Computed values

Q: What does HSE06 give for a P–Be defect pair (PSi–BeSi) in 4H-carborundum (4H polytype, charge 0, spin 1/2, on the hexagonal site of Si and the quasi-cubic site of Si, about C1 symmetry, nucleus: Si with 4 C at 1.86 to 1.90 Å, 1.86 Å from the atom with the most spin, the 3rd highest in isotropic coupling's size of 3 such) (remark: the isotropic part lacks core polarization)?
A: The ²⁹Si principal hyperfine coupling constant (smallest in magnitude) is 24.7 MHz, the ²⁹Si A-tensor principal component of second-largest magnitude is 25.0 MHz and the largest-magnitude principal value of the ²⁹Si hyperfine tensor is 26.3 MHz.